Simulation summary

As measured, Fe (γ, Fm-3m) has an ordered moment of 0.7 μB (for Fe, neutron diffraction). With PBEsol+SOC, we obtain for A15 iron [No. 223] a density of states N(E) averaged over approximately E_F ± 0.2 eV of 1.165 states/eV per atom, a largest local magnetic moment (spin contribution) of 2.324 Bohr magnetons and a magnitude of the largest atomic orbital magnetic moment of 0.052 Bohr magnetons. With DFT (r2SCAN), we obtain for Mg5NiIn [P4/mmm] (+1.5% biaxial strain in the (001) plane) a density of states N(E) averaged over approximately E_F ± 0.2 eV of 0.378 states/eV per atom and an average in-plane normal stress (+ tensile, − compressive) of 1.103 GPa.